1. MgGaAlSe2STe (#1): SCAN+rVV10 alloy formation enthalpy from the P1 parent compounds MgGaAlSe3Te and MgGaAlS3Te 2.127 meV per atom